Calculated properties

crystal  case  theory  remark  energy relative to the bulk rutile (P42/mnm) phase without strain [meV per cation]  energy of the equally strained crystal that it was cut from relative to the bulk rutile (P42/mnm) phase without strain [meV per cation]
a free-standing (001) film of 10 cation layers cut from rutile (P42/mnm) TiO2  at -2% biaxial strain, bare  LDA on r2SCAN+rVV10 geometries  not checked against measurements; these methods wrongly put other TiO2 phases below rutile  411.0  9